Formula & Symmetry & Theory & Result & observed \\
\hline
stannous sulfide (SnS) & #129 & rev-vdW-DF2 & ρ 4.975 g cm⁻³; avg. NN distance rNN 2.741 Å; a-axis length 4.894 Å; cell length c 4.202 Å; average nearest-neighbor distance at the 4-coordinate S site 2.741 Å & SnS (orthorhombic, Pnma): density = 5.22 g/cm³ (298 K) \\
PbIn2S2Te2 & R3m & rev-vdW-DF2 & ρ 6.435 g cm⁻³; avg. NN distance rNN 2.828 Å; a-axis length 3.883 Å; cell length c 44.84 Å; average first-shell bond length around the In site 2.908 Å & - \\